compound  symmetry  method  formation energy [eV atom⁻¹]
BaAgZnSb2  I-4m2  r2SCAN+rVV10  -0.54
C₇H₁₇Cl₂F₃N₂O₄Pt  P1̄, no. 2  r2SCAN+rVV10  -0.62
C₂SbSc₄Se  P6̄m2, no. 187  r2SCAN  -1.13
EuAl2Ge  Pnma  r2SCAN  -0.50